Zr-Cd-Ag compound Zr4CdAg [P4/mmm] by PBEsol -> C33 138.3 GPa, C44 56.11 GPa, direction-averaged Drude plasma frequency 3.737 eV, ħω_p,ab 3.744 eV, c-axis unscreened plasma energy 3.723 eV, product of resistivity and electron mean free path, averaged over directions 14.17 10⁻¹⁶ Ω m²
zirconium vanadium niobium nitride (ZrVNbN3) [P3m1] by PBEsol -> C33 446.8 GPa, C44 210.0 GPa, νH 0.293, polycrystalline longitudinal sound velocity 8.186 km s⁻¹, transverse sound velocity vt of the polycrystalline aggregate 4.431 km s⁻¹, Debye temperature from elastic constants 678.2 K
NbMoSSe3 [P3m1] by HSE06+D3(BJ) -> C33 88.39 GPa, C44 21.57 GPa, νH 0.234
Ti-Cu-Sn compound Ti6CuSn2 [P-62m] by PBEsol -> C33 134.2 GPa, C44 81.96 GPa, νH 0.309, polycrystalline longitudinal sound velocity 5.605 km s⁻¹, transverse sound velocity vt of the polycrystalline aggregate 2.946 km s⁻¹, Debye temperature from elastic constants 379.3 K
CsRbH2Cl4 [I422] by vdW-DF3-opt2 -> C33 19.76 GPa, C44 5.38 GPa, νH 0.326, polycrystalline longitudinal sound velocity 2.925 km s⁻¹, transverse sound velocity vt of the polycrystalline aggregate 1.486 km s⁻¹, Debye temperature from elastic constants 164.7 K
Ca-Sc-Cu-Sn compound CaScCu2Sn2 [P-3m1] by HSE06 -> C33 67.39 GPa, C44 30.69 GPa, νH 0.244, polycrystalline longitudinal sound velocity 4.380 km s⁻¹, transverse sound velocity vt of the polycrystalline aggregate 2.548 km s⁻¹, Debye temperature from elastic constants 302.9 K
CdZn3O4 [P-4m2] by PBEsol -> C33 161.3 GPa, C44 42.35 GPa, νH 0.397, polycrystalline longitudinal sound velocity 5.377 km s⁻¹, transverse sound velocity vt of the polycrystalline aggregate 2.222 km s⁻¹, Debye temperature from elastic constants 320.3 K
ZrNbMo4 [P-3m1] by PBEsol -> C33 263.8 GPa, C44 99.09 GPa, νH 0.345, polycrystalline longitudinal sound velocity 5.792 km s⁻¹, transverse sound velocity vt of the polycrystalline aggregate 2.814 km s⁻¹, Debye temperature from elastic constants 370.6 K
lanthanum gold indium germanide (LaAuInGe2) [I-4m2] by PBEsol -> C33 122.1 GPa, C44 6.34 GPa, direction-averaged Drude plasma frequency 4.821 eV, ħω_p,ab 4.092 eV, c-axis unscreened plasma energy 6.019 eV, product of resistivity and electron mean free path, averaged over directions 18.05 10⁻¹⁶ Ω m²
LiScTe2 [P-3m1] by LDA -> C33 68.64 GPa, C44 31.46 GPa, νH 0.217, polycrystalline longitudinal sound velocity 3.909 km s⁻¹, transverse sound velocity vt of the polycrystalline aggregate 2.350 km s⁻¹, Debye temperature from elastic constants 268.5 K
GePbCSn [P-4m2] by PBEsol -> C33 79.12 GPa, C44 34.14 GPa, νH 0.343, polycrystalline longitudinal sound velocity 3.640 km s⁻¹, transverse sound velocity vt of the polycrystalline aggregate 1.779 km s⁻¹, Debye temperature from elastic constants 209.2 K
YScCu2O2Te2 [P4mm] by PBEsol -> C33 120.5 GPa, C44 15.85 GPa, νH 0.340, polycrystalline longitudinal sound velocity 4.395 km s⁻¹, transverse sound velocity vt of the polycrystalline aggregate 2.163 km s⁻¹, Debye temperature from elastic constants 280.3 K